Computed values

1. N dangling-bond site backed by two Si with H added, close to the Si3N4/polar-GaN interfaces, interface 2, GaN (000-1) (N face)/amorphous Si3N4, d = 1.8 Å into the Si3N4: r2SCAN (remark: one site in one model; this method missed its lab check) N-H bond length (charge state 0) 1.028 Å, harmonic N-H stretch wavenumber (charge state 0) 3339 cm-1, anharmonic N-H stretch wavenumber (charge state 0) 3176 cm-1, harmonic N-D stretch wavenumber (charge state 0) 2440 cm-1, anharmonic N-D stretch wavenumber (charge state 0) 2353 cm-1